Experimentally, LaCuOS (P4/nmm) has an optical gap of 3.1 eV (reflectivity). PBE+D3 gives lanthanum copper oxysulfide in P4/nmm a calculated minimum direct band gap of 1.770 eV.
DFT-PBE predicts that Sc2PbSnO6 in Pmm2 (remark: doubtful) has an effective mass of electrons of 0.85 m_0.